Simulation summary

the Ba3NF3(010) surface (#11) (6.0 Å slab) was studied in LDA, where its ionization potential equals 2.5 eV. Within r²SCAN, the BeP2(001) surface (#92) (8.5 Å slab) is found to have an ionization potential of 5.6 eV. Within r²SCAN, the BaCuAs(100) surface (#109) (4.4 Å slab) is found to have an ionization potential of 1.6 eV. Within N12, the (100) surface of BeHgZn3Te5 (Imm2) (6.4 Å film) is found to have an ionization potential of 4.7 eV. the Al2WO6(11-20) surface (#162) (9.5 Å slab) was studied in r²SCAN, where its ionization potential equals 7.7 eV. Within HSE, the B2CS(110) surface (#122) (5.8 Å slab) is found to have an ionization potential of 5.7 eV. Within r²SCAN, the CsNa2H2F(010) surface (#71) (6.9 Å slab) is found to have an ionization potential of 4.3 eV. Within LDA, the ordered Mg0.25Zn0.75O(110) surface (#63) (11.0 Å slab) is found to have an ionization potential of 5.7 eV. the K4H3F(100) surface (#139) (11.0 Å slab) was studied in GGA-PBEsol, where its ionization potential equals 3.8 eV. Neutral antisite Sn on the Se sublattice (next to 2 Hf and 1 Sn) in a sheet of HfSn2S3Se3 (27-atom host supercell) was studied in HISS (remark: doubtful), where its ionization potential equals 5.6 eV. Within HSE, the ordered ZnS0.25Se0.75(010) surface (#8) (5.9 Å slab) is found to have an ionization potential of 6.4 eV. the BaCaZnAs2(110) surface (#36) (16.7 Å slab) was studied in r²SCAN, where its ionization potential equals 2.9 eV. Within vdW-DF2, a sheet of Ge2ZrF8 (C2/m) (2 layers) is found to have an ionization potential of 7.7 eV. Within GGA-PBEsol, the LiAlSi2O6(001) surface (#15) (9.8 Å slab) is found to have an ionization potential of 6.3 eV. A sheet of Li2IrCl6 (R-3) (1 layer) was studied in HSE, where its ionization potential equals 8.0 eV. Within LDA, the CsH(10-10) surface (#194) (11.2 Å slab) is found to have an ionization potential of 2.1 eV.